r2SCAN+rVV10 gives 4H-SiC(000-1)–H (one H per topmost C) after I substitution at 12.2 sites per nm² (0.98 nm^2 surface supercell) (remark: a rebuilt layer, which a real surface needn't reach; from a provisional projection; on the hexagonally stacked one of this polytype's two terraces) a pre-modification mean ICOHP of the back bonds to Si that survive, at surface C that becomes bonded to 1 added I of -7.20 eV and a mean ICOHP of remaining carbon–silicon back bonds after the modification at surface C attached to 1 added I of -7.07 eV. r2SCAN+rVV10 gives initially clean NiSi(010) (Pnma setting, b the shortest axis) after adsorption of 0.9 S/nm² (1.13 nm^2 surface supercell) (remark: a rebuilt layer, which a real surface needn't reach; from a provisional projection; the starting surface has a lower form) a pre-modification mean ICOHP of the back bonds to Si that survive, at surface Ni that becomes bonded to 1 added S of -1.97 eV and a mean ICOHP of remaining nickel–silicon back bonds after the modification at surface Ni attached to 1 added S of -2.08 eV. r2SCAN+rVV10 gives Si(111) with each top Si singly capped by OH, 0.9 OH per nm² of which are replaced by Cl (1.15 nm^2 surface supercell) (remark: from a provisional projection) an average back-bond ICOHP to Si before surface modification (bonds that stay intact, surface Si that receives 1 added Cl) of -5.62 eV and a mean ICOHP of remaining silicon–silicon back bonds after the modification at surface Si attached to 1 added Cl of -5.59 eV.